Calculations on a Na interstitial (Na_i) in Pb3O4 in #135 with a hydrogen-like model (on r2SCAN's band mass) (remark: a hydrogen-like estimate) yield a depth of the donor charge transition level from the CBM of 0.02 eV and a deepest defect level measured from the nearest band edge of 0.02 eV.